Calculated properties

gas-phase reaction Sb(OEt)3 + H2O → Sb(OH)(OEt)2 + EtOH / transition-state theory on r²SCAN-D4//PBE0-D3(BJ) (remark: not checked against measurements; the barrier from the reactants' complex may be much higher) / log10 of the rate per molecule in s⁻¹ at a co-reactant partial pressure of 100 Pa and 200 °C: -1.5 / log10 of the rate per molecule in s⁻¹ at a co-reactant partial pressure of 100 Pa and 300 °C: -1.0 / log10 of the rate per molecule in s⁻¹ at a co-reactant partial pressure of 100 Pa and 400 °C: -0.6
gas-phase reaction AsEt3 + NH3 → AsEt2(NH2) + C2H6 / transition-state theory on ωB97M(2)//PBE0-D3(BJ) (remark: not checked against measurements; the barrier from the reactants' complex may be much higher) / log10 of the rate per molecule in s⁻¹ at a co-reactant partial pressure of 100 Pa and 200 °C: -27.1 / log10 of the rate per molecule in s⁻¹ at a co-reactant partial pressure of 100 Pa and 300 °C: -21.9 / log10 of the rate per molecule in s⁻¹ at a co-reactant partial pressure of 100 Pa and 400 °C: -18.2
gas-phase reaction TaMe5 + H2S → TaMe4(SH) + CH4 / transition-state theory on PBE0-D3(BJ) (remark: not checked against measurements; the barrier from the reactants' complex may be much higher) / log10 of the rate per molecule in s⁻¹ at a co-reactant partial pressure of 100 Pa and 200 °C: -0.2 / log10 of the rate per molecule in s⁻¹ at a co-reactant partial pressure of 100 Pa and 300 °C: 0.2 / log10 of the rate per molecule in s⁻¹ at a co-reactant partial pressure of 100 Pa and 400 °C: 0.5
gas-phase reaction SiMe3(NMe2) + HF → SiMe2F(NMe2) + CH4 / transition-state theory on ωB97M(2)//PBE0-D3(BJ) (remark: not checked against measurements; the barrier from the reactants' complex may be much higher) / log10 of the rate per molecule in s⁻¹ at a co-reactant partial pressure of 100 Pa and 200 °C: -12.9 / log10 of the rate per molecule in s⁻¹ at a co-reactant partial pressure of 100 Pa and 300 °C: -10.3 / log10 of the rate per molecule in s⁻¹ at a co-reactant partial pressure of 100 Pa and 400 °C: -8.5
gas-phase reaction Bi(NMe2)3 + NH3 → Bi(NH2)(NMe2)2 + HNMe2 / transition-state theory on CCSD(T)//PBE0-D3(BJ) (remark: not checked against measurements; the barrier from the reactants' complex may be much higher) / log10 of the rate per molecule in s⁻¹ at a co-reactant partial pressure of 100 Pa and 200 °C: -4.2 / log10 of the rate per molecule in s⁻¹ at a co-reactant partial pressure of 100 Pa and 300 °C: -3.0 / log10 of the rate per molecule in s⁻¹ at a co-reactant partial pressure of 100 Pa and 400 °C: -2.1
the gas-phase reaction RhF3 + SiH4 → RhHF2 + SiH3F / transition-state theory on ωB97M(2)//ωB97M-V (remark: not checked against measurements; the reactants first form a complex; oxidative addition wasn't searched) / log10 of the rate per molecule in s⁻¹ at a co-reactant partial pressure of 100 Pa and 400 °C: 6.6
gas-phase reaction Ge2H6 + H2O → GeH2(GeH3)(OH) + H2 / transition-state theory on ωB97M-V//PBE0-D3(BJ) (remark: not checked against measurements; the barrier from the reactants' complex may be much higher) / log10 of the rate per molecule in s⁻¹ at a co-reactant partial pressure of 100 Pa and 200 °C: -18.6 / log10 of the rate per molecule in s⁻¹ at a co-reactant partial pressure of 100 Pa and 300 °C: -14.7 / log10 of the rate per molecule in s⁻¹ at a co-reactant partial pressure of 100 Pa and 400 °C: -11.9
the gas-phase reaction WCl5 + HF → WFCl4 + HCl / transition-state theory on CCSD(T)//PBE0-D3(BJ) (remark: not checked against measurements; spin-orbit coupling is treated only roughly; the barrier from the reactants' complex may be much higher) / log10 of the rate per molecule in s⁻¹ at a co-reactant partial pressure of 100 Pa and 200 °C: 0.7 / log10 of the rate per molecule in s⁻¹ at a co-reactant partial pressure of 100 Pa and 300 °C: 1.1 / log10 of the rate per molecule in s⁻¹ at a co-reactant partial pressure of 100 Pa and 400 °C: 1.5